DFT results

- Ta2AlC (0001)/CaCN2 (01-12) contact, lattice match 2: r²SCAN+rVV10 with HSE06 band edges (remark: this method failed a lab check: a barrier's change between two metals on one substrate) electron barrier height 2.53 eV, hole barrier height 2.32 eV
- ML HfSe2/ZrTe2: r²SCAN+rVV10 with HSE06 band edges (remark: this method failed a lab check: a barrier's change between two contacts, against spectra) electron barrier height 0.309 eV, hole barrier height 0.827 eV
- Ti2AlC (0001)/HfSe3 (001) contact: r²SCAN+rVV10 with HSE06 band edges (remark: this method failed a lab check: a barrier's change between two metals on one substrate) electron barrier height -0.0326 eV, hole barrier height 0.859 eV
- P63/mmc Nb4AlC3(0001) on P63/mmc MoS2(0001): r²SCAN+rVV10 with HSE06 band edges (remark: this method failed a lab check: a barrier's change between two metals on one substrate) electron barrier height 0.576 eV, hole barrier height 0.870 eV
- ML BiOI/Cu (100): r²SCAN+rVV10 with HSE06 band edges (remark: this method failed a lab check: a barrier's change between two contacts, against spectra) electron barrier height -0.542 eV, hole barrier height 2.60 eV
- fcc Co (110)/cubic SrZrO3 (110) contact: r²SCAN+rVV10 with HSE06 band edges (remark: this method failed a lab check: a barrier's change between two metals on one substrate) electron barrier height 1.19 eV, hole barrier height 3.66 eV
- Fddd TiSi2(001) on P4/nmm PrSF(001): r²SCAN+rVV10 with HSE06 band edges (remark: this method failed a lab check: a barrier's change between two metals on one substrate; 4f levels left out) electron barrier height -0.177 eV, hole barrier height 2.25 eV
- P63/mmc La(0001) on Fm-3m PbF2(111): r²SCAN+rVV10 with HSE06 band edges (remark: this method failed a lab check: a barrier's change between two metals on one substrate) electron barrier height 1.69 eV, hole barrier height 3.73 eV